Computed values

HSE06, on the structure from r2SCAN+U run on NiWO4 (P2/c) finished: ion-clamped dielectric constant from the HSE06 hybrid functional = 4.94
r2SCAN+rVV10 run on ZnGa2TeSe3 (P2/m) finished: volume per atom = 25.0 Å³ per atom
Boltzmann equation in r2SCAN+rVV10, with Ga's mass set to 27 run on CdGaSbS (R3m), temperature: 300, mass of: Ga, mass: 27.0 finished: wave-like tunneling fraction of the lattice thermal conductivity at 300 K from the Boltzmann transport equation in r2SCAN with the mass of one element altered = 0.49 %, r2SCAN BTE 4ph share of heat-carrying phonon scattering at T = 300 K with mass substitution on one element = 18.9 %, κ-weighted median phonon MFP at 300 K with mass substitution on one element (Boltzmann transport, r2SCAN meta-GGA) = 126.5 nm, BTE-calculated LTC along the a axis at 300 K using r2SCAN with one element assigned a different mass = 12.31 W/(m K), r2SCAN lattice thermal conductivity κ_lat in the b direction at 300 K from the Boltzmann transport equation with one element's mass altered = 12.31 W/(m K), phonon thermal conductivity in the c direction at 300 K from the BTE with r2SCAN force constants and one element assigned a different mass = 10.07 W/(m K)
r2SCAN run on KCuTiSe3 (Cmcm, orthorhombic) finished: E_form = -1.13 eV per atom
strained cells' levels (r2SCAN, without spin-orbit coupling) run on hexagonal antiperovskite Ba3BiN finished: hole deformation potential Ξh = 1.5 eV
r2SCAN run on hexagonal strontium monoaluminate (P63, hexagonal), (0001) surface plane finished: surface energy σ = 1.38 J/m^2
r2SCAN run on hexagonal vanadium disilicide finished: plasma frequency anisotropy ωp,mid/ωp,max along the principal axes = 0.67, solar absorptivity of a planar surface = 51 %, visible light transmittance of a film 10 nm thick = 21 %, −Re(ε)/Im(ε) at a wavelength of 633 nm = 0.00, reflectance at 633 nm = 51 %, reflectance difference between polarizations at 633 nm = 6 points
r2SCAN+rVV10 run on HfTe (P4/nmm, tetragonal) finished: E_form = -0.80 eV per atom
r2SCAN run on tetragonal dimanganese antimonide (remark: the magnetic order is undecided) finished: magnetic moment = 0.29 μ_B/atom; vs experiment: saturation moment per atom 0.627 μB (0 K, absolute saturation)
Boltzmann equation in r2SCAN+rVV10 run on AgHg2InSe4 (I-42m, tetragonal), temperature: 300 finished: r2SCAN+vdW average phonon linewidth-to-frequency ratio at 300 K = 9.7 %
r2SCAN run on Sc2NS (P63/mmc, hexagonal) finished: bulk modulus B = 149 GPa
HSE06 run on Bi2O2S (Pnnm) finished: computed E_gap = 1.54 eV